Simulation summary

Q: What does r²SCAN give for a V_O^× center (6-fold site) in orthorhombic CoLa2O4 (pure-element reservoirs, 28-atom supercell)?
A: The formation enthalpy is 4.42 eV.

Task: estimate the HSE result for a thin (110)-oriented layer of Cd2Sr (≈11 Å thick, Cd → Zn substitution at the outermost Cd sites).
Answer: work function φ 3.14 eV

Q: What does LAK give for CdInSbSe in R3m?
A: The directionally averaged hole effective mass (harmonic mean) is 0.106 m₀.

Q: What does r²SCAN give for Co4ScMgB4 in P4/mmm, No. 123?
A: The density of states N(E) averaged over approximately EF ± 0.4 eV is 0.386 states/eV per atom.

Task: estimate the HSE result for the (11-20) surface of V3WAl2C2 in P3m1 (4.4 Å film).
Answer: calculated band gap 0.00 eV

Q: What does SevenNet-0 (machine-learned potential) give for a Re_Mg center in magnesium monoxide in Fm-3m, No. 225 (1 of 27 replaced)?
A: The substitutional energy is 7.71 eV.

Q: What does SevenNet-0 (machine-learned potential) give for a Co_Al center (next to 6 Al and 8 Ru) in Al3Ru2 in I4/mmm, No. 139 (1 of 15 replaced)?
A: The substitutional energy is 2.29 eV.

Task: estimate the r²SCAN result for Y2Cu4AlGa3 in Amm2.
Answer: ΔEf -0.47 eV atom⁻¹